Ba4Ga2O7 (space group P2_1/c), K(Ba), Wyckoff position 4e (0.25, 0.55, 0.79), at the chemical potential limit most favorable to the defect
functional: r2SCAN with HSE06 band edges
ΔHf (EF = E_VBM + Eg/2): -0.31 eV

Ba2LaTaO6 (space group C2/m), W(Ta)
functional: r2SCAN with HSE06 band edges
remark: further charges may be stable
transition level ε(0/+) measured from the VBM: 4.04 eV
transition level ε(0/+) measured down from the CBM: 1.06 eV
transition level ε(-/0) measured from the VBM: 4.46 eV
transition level ε(-/0) measured down from the CBM: 0.64 eV
transition level ε(2-/-) measured from the VBM: 4.74 eV
transition level ε(2-/-) measured down from the CBM: 0.36 eV

Hf3Au4Sn4 (space group I-42m)
functional: DFT (r2SCAN)
gold electric field gradient (Vzz): 5.73 ×10²¹ V/m²
Au-site field-gradient asymmetry parameter: 0.33
abs(CQ) for Au: 75.8 MHz
highest zero-field quadrupole resonance frequency of the Au nuclei: 38.6 MHz

Cu2HgSiSe4 (space group Pmn2_1)
functional: GW (G₀W₀@r2SCAN)
theoretical bandgap energy: 0.9 eV

P213 PtAl(111) on P-3m1 CaMg2Sb2(0001)
functional: r2SCAN+rVV10
remark: this method failed a lab check: work of separation
work of separation: 1.92 J/m^2

W2C(010) on top of Be2C(111)
functional: r2SCAN+rVV10 with HSE06 band edges
remark: this method failed a lab check: a barrier's change between two metals on one substrate
electron Schottky barrier: 1.19 eV
hole Schottky barrier: 0.72 eV

sulvanite (Cu3VS4)
functional: HSE06 + spin-orbit coupling
intrinsic electron or hole concentration at 900 K: 1.8e+15 cm^-3

Ca2Pt2Cu (space group Immm)
functional: DFT (r2SCAN)
platinum electric field gradient (Vzz): -36.2 ×10²¹ V/m²
Pt-site field-gradient asymmetry parameter: 0.84

Ru2B3(10-12) on a TaO2(110) substrate
functional: r2SCAN+rVV10
remark: the work of separation missed its lab check
V_CPD: 0.97 eV

Mg3Te2Se (space group Cc), Mn(Mg), Wyck. 4a, frac. coords. 0.03 0.42 0.02, most defect-favoring growth limit
functional: r2SCAN+rVV10 with HSE06 band edges
remark: further charges may be stable
ΔHf (EF = E_VBM + Eg/2): 0.14 eV

HoIr2 (space group Fd-3m)
functional: DFT (r2SCAN)
iridium electric field gradient (Vzz): -22.2 ×10²¹ V/m²
Ir-site field-gradient asymmetry parameter: 0.00
abs(CQ) for Ir: 438 MHz
highest zero-field quadrupole resonance frequency of the Ir nuclei: 219 MHz

Ba2ZnV2O8 (space group P2_1/c), using the r²SCAN-relaxed structure
functional: G₀W₀@PBE
theoretical minimum direct band gap: 5.66 eV